formula, space group, method, surface energy per unit area [J/m2]
ordered Mg0.25Cd0.75SiAs2(110) surface, P1, DFT-r2SCAN, 0.60
ordered Cd0.25Zn0.75Se(101) surface, P2_1, r2SCAN+rVV10, 0.48